Within r2SCAN+rVV10, cubic La<sub>3</sub>SCl<sub>3</sub> in I4<sub>1</sub>32, No. 214 is found to have a formation energy of -2.37 eV/atom.
Within DFT (r2SCAN), stannite Cu2HgGeTe4 in I-42m (remark: without scattering by electrons) is found to have a lattice thermal conductivity along a at 300 K by the Boltzmann equation in r2SCAN of 2.82 W/(m K), a lattice thermal conductivity along b at 300 K by the Boltzmann equation in r2SCAN of 2.82 W/(m K), a lattice thermal conductivity along c at 300 K by the Boltzmann equation in r2SCAN of 2.22 W/(m K), a mean lattice thermal conductivity with one isotope of each element at 300 K by the Boltzmann equation in r2SCAN of 2.64 W/(m K) and a lattice thermal conductivity in its best direction at 300 K by the Boltzmann equation in r2SCAN of 2.82 W/(m K).
Within DFT (r2SCAN), triclinic Au<sub>4</sub>Sr<sub>2</sub>Na in P-1, No. 2 is found to have a root-mean-square Fermi velocity of 5.79 10⁵ m/s, a plasma frequency along a of 2.76 eV, a plasma frequency along b of 2.81 eV and a plasma frequency along c of 2.87 eV.
Within r2SCAN+rVV10, monoclinic CsRb2BP2 in C2/c is found to have a magnetic moment of 0.00 μB/atom.
Within DFT (r2SCAN), rhombohedral InLa<sub>2</sub>Te(10-14) surface in R-3m, No. 166 is found to have a surface energy of 0.51 J/m2.
Gd2Ni2Pb in Cmmm was studied in Meep, on r2SCAN, where its wire-grid extinction ratio at 248 nm equals 23.3 dB and its wire-grid transmittance at 248 nm equals 47 %.
tetragonal Fe<sub>2</sub>YGe<sub>2</sub> in I4/mmm, No. 139 was studied in r2SCAN, with independent particles, where its film's extinction coefficient k at 248 nm equals 2.08 and its film's refractive index n at 248 nm equals 2.30.
hexagonal Co<sub>19</sub>Y<sub>5</sub>P<sub>12</sub> in P-62m, No. 189 was studied in DFT (r2SCAN), where its density equals 7.15 g/cm³, its energy above competing phases equals 1 meV/atom, its cohesive energy equals 5.03 eV/atom and its states at Fermi level equals 0.32 per eV per atom.
Within r2SCAN+D4, with independent particles, trigonal SbTe in P-3m1, No. 164 (gap: HSE06) is found to have a thickness for an optical density of 3 at 193 nm of 82 nm, a film's refractive index n at 193 nm of 1.24 and a film's extinction coefficient k at 193 nm of 1.34.
cubic Pd<sub>2</sub>Zr<sub>4</sub>N in Fd-3m, No. 227 was studied in DFT (r2SCAN), where its bulk modulus equals 164 GPa.
Within hybrid DFT (HSE06), triclinic PbAgF<sub>6</sub> in P-1, No. 2 is found to have a free path beyond which half of the heat is carried at 300 K by the Boltzmann equation in HSE06 of 7.0 nm and a share of the heat-carrying phonons' scattering that is by four-phonon collisions at 300 K by the Boltzmann equation in HSE06 of 36.9 %.
Within hybrid DFT (HSE06), orthorhombic AgLi<sub>2</sub>PS<sub>4</sub> in Pmn2<sub>1</sub>, No. 31 is found to have a calculated band gap of 3.66 eV.
monoclinic ScBiO<sub>4</sub> in P2/c, No. 13 (temperature: 300) was studied in hybrid DFT (HSE06), where its lattice thermal conductivity in its best direction at 300 K by the Boltzmann equation in HSE06 equals 12.94 W/(m K), its mean lattice thermal conductivity with one isotope of each element at 300 K by the Boltzmann equation in HSE06 equals 11.74 W/(m K), its share of the heat-carrying phonons' scattering that is by four-phonon collisions at 300 K by the Boltzmann equation in HSE06 equals 2.6 %, its free path beyond which half of the heat is carried at 300 K by the Boltzmann equation in HSE06 equals 79.9 nm, its lattice thermal conductivity along a at 300 K by the Boltzmann equation in HSE06 equals 11.90 W/(m K) and its lattice thermal conductivity along b at 300 K by the Boltzmann equation in HSE06 equals 10.40 W/(m K).
Within Boltzmann equation in r2SCAN, hexagonal ScRbO<sub>2</sub> in P6<sub>3</sub>/mmc, No. 194 is found to have a share of the lattice thermal conductivity that is tunnelling between modes at 300 K by the Boltzmann equation in r2SCAN of 2.00 %, a ratio of the best direction's lattice thermal conductivity to the worst's at 300 K by the Boltzmann equation in r2SCAN of 1.40, a lattice thermal conductivity in its worst direction at 300 K by the Boltzmann equation in r2SCAN of 7.15 W/(m K), a mean width of the phonons, as a share of their frequency, at 300 K by the Boltzmann equation in r2SCAN of 2.40 %, a mean lattice thermal conductivity at 300 K by the Boltzmann equation in r2SCAN of 9.05 W/(m K) and a mean lattice thermal conductivity in r2SCAN at 300 K in grains of 20 nm of 4.4 W/(m K).
Within r2SCAN+rVV10 with independent particles and HSE06's gap, at long wavelengths, cubic ordered Mg<sub>0.75</sub>Cd<sub>0.25</sub>Se in P-43m, No. 215 (gap: HSE06, wavelength: 589, thickness: 500) is found to have a long-wave refractive index by independent particles of 2.17 and a long-wave birefringence by independent particles of 0.000.
Within r2SCAN+rVV10 with independent particles and HSE06's gap, where absorption reaches 1 per μm, monoclinic MoTe<sub>2</sub>O<sub>7</sub> in P2<sub>1</sub>/c, No. 14 (remark: by direct transitions alone, 0.08 eV above the indirect gap) is found to have a photon energy at which absorption reaches 1 per μm of 4.06 eV.
monoclinic Ta<sub>2</sub>Ti<sub>3</sub>C<sub>4</sub>(101) surface in C2/m, No. 12 was studied in DFT (r2SCAN), where its surface energy equals 2.17 J/m2.
When AlSb (F-43m) is measured, the thermal conductivity is 0.56 W/(cm K) (zincblende, polycrystal, 300 K, large grain). AlSb in F-43m was studied in Boltzmann equation in the hybrid HSE06, where its share of the lattice thermal conductivity that is tunnelling between modes at 300 K by the Boltzmann equation in HSE06 equals 0.40 %, its ratio of the best direction's lattice thermal conductivity to the worst's at 300 K by the Boltzmann equation in HSE06 equals 1.00, its lattice thermal conductivity in its worst direction at 300 K by the Boltzmann equation in HSE06 equals 60.69 W/(m K), its mean width of the phonons, as a share of their frequency, at 300 K by the Boltzmann equation in HSE06 equals 0.16 %, its mean lattice thermal conductivity at 300 K by the Boltzmann equation in HSE06 equals 60.69 W/(m K) and its mean lattice thermal conductivity in HSE06 at 300 K in grains of 20 nm equals 6.21 W/(m K).
Within r2SCAN+U, monoclinic CsO<sub>3</sub> (caesium ozonide) in P2<sub>1</sub>/c, No. 14 is found to have a volume of 20.4 Å³/atom.
orthorhombic CuBa<sub>2</sub>O<sub>3</sub> in Immm, No. 71 (gap: G0W0, wavelength: 248, period: 100, width: 30, height: 150) was studied in Meep, on r2SCAN+rVV10 with the gap of VASP's G0W0@r2SCAN, where its wire-grid extinction ratio at 248 nm equals 14.1 dB and its wire-grid transmittance at 248 nm equals 60 %.
Sr3GeO in Pnma was studied in DFT (r2SCAN), where its lattice thermal conductivity in its best direction at 300 K by the Boltzmann equation in r2SCAN equals 2.10 W/(m K).
tetragonal Tl<sub>4</sub>Na<sub>8</sub>K in I4/mmm, No. 139 was studied in DFT (r2SCAN), where its bulk modulus equals 15 GPa.
orthorhombic Tm<sub>2</sub>PbS<sub>4</sub> in Pnma, No. 62 was studied in hybrid DFT (HSE06) (remark: without LO-TO splitting), where its highest zone-center phonon equals 337 cm-1.
MgZn3Te4 in P-43m was studied in Boltzmann equation in r2SCAN+rVV10, where its share of the lattice thermal conductivity that is tunnelling between modes at 300 K by the Boltzmann equation in r2SCAN equals 1.00 %, its ratio of the best direction's lattice thermal conductivity to the worst's at 300 K by the Boltzmann equation in r2SCAN equals 1.00, its lattice thermal conductivity in its worst direction at 300 K by the Boltzmann equation in r2SCAN equals 12.28 W/(m K), its mean width of the phonons, as a share of their frequency, at 300 K by the Boltzmann equation in r2SCAN equals 1.00 % and its mean lattice thermal conductivity in r2SCAN with dispersion forces at 300 K equals 12.28 W/(m K).